Computed values

| formula | space group | case | theory | workfunction [eV] |
|---|---|---|---|---|
| rhombohedral LiPd₂(0001) | R-3m, rhombohedral | - | r2SCAN+rVV10 | 5.37 |
| Po2Te3 | R-3m | (01-18) surface | PBEsol | 4.53 |
| orthorhombic RaHg(150) | Cmcm, orthorhombic | - | r²SCAN | 2.37 |
| Ti2SeS3 | P-3m1 | (0001) surface | r2SCAN+rVV10 | 5.84 |
| hexagonal RhSn(0001) | P6/mmm, hexagonal | - | r²SCAN | 4.49 |
| PbIn8O8 | Fm-3m | (210) surface | r²SCAN | 4.06 |
| orthorhombic Mg₂Ga(100) | Pnma, orthorhombic | - | r²SCAN | 3.37 |
| tetragonal Ti₂Ni₂Sn(100) | P4₂/mnm, tetragonal | spin-restricted | r²SCAN | 3.85 |
| monoclinic WNiB₂(100) | C2/m, monoclinic | spin-restricted | r²SCAN | 5.01 |
| WB2 | R-3m | (01-12) surface | r²SCAN | 4.45 |
| orthorhombic HfTa₂Bi(010) | Cmcm, orthorhombic | - | r²SCAN | 3.33 |
| tetragonal Ta₂Ru₄ZnSn(103) | I4₁/amd, tetragonal | - | r²SCAN | 4.28 |
| rhombohedral Y₂MnCo₃(11-23) | R-3m, rhombohedral | - | r²SCAN | 3.25 |
| monoclinic MnFeSi₂(201) | P2₁, monoclinic | - | r²SCAN | 4.72 |
| orthorhombic Ta₂NbRu₃(001) | Pmma, orthorhombic | - | r²SCAN | 4.44 |
| Pd6ZnBi | P4/mmm | (112) surface | r²SCAN | 4.70 |
| Y4ZrRuRhN | C2 | (30-1) surface | r²SCAN | 3.10 |
| tetragonal Na₂BaO(110) | P4/nmm, tetragonal | - | r²SCAN | 2.19 |
| hexagonal Hf₂BAs(10-10) | P6₃/mmc, hexagonal | - | r²SCAN | 4.71 |
| Nb2Cr2C3 | C2/m | (201) surface | r²SCAN | 3.85 |
| orthorhombic MnFe₈Rh₃(113) | Pmmm, orthorhombic | - | r²SCAN | 4.66 |
| tetragonal CaMnB₄(111) | P4/mmm, tetragonal | - | r²SCAN | 4.10 |
| Sr7Bi2F10 | I4/mmm | (105) surface | r²SCAN | 2.50 |
| cubic Ta₆InSb(201) | Pm-3, cubic | - | PBEsol | 4.38 |
| rhombohedral Sr₂Mg₂Cu₃Zn₁₂(01-12) | R-3m, rhombohedral | - | r²SCAN | 3.39 |
| tetragonal Mg₃Hf₂TiPt₆(100) | I4/mmm, tetragonal | - | r²SCAN | 4.16 |
| Hg2PoSe | P2/m | (101) surface | r2SCAN+rVV10 | 4.86 |
| hexagonal TiBeSi(11-24) | P6₃/mmc, hexagonal | - | r²SCAN | 4.43 |
| hexagonal Tc₂Os₃C(10-10) | P6₃/mmc, hexagonal | - | r²SCAN | 4.98 |
| cubic tantalum monoxide (TaO) | Pm-3m, cubic | (221) face | r²SCAN | 3.75 |
| Th3Sn2S3 | I4/mmm | (103) surface | r2SCAN+rVV10 | 4.25 |
| rhombohedral CaCu₂Al(01-15) | R-3m, rhombohedral | - | r²SCAN | 3.07 |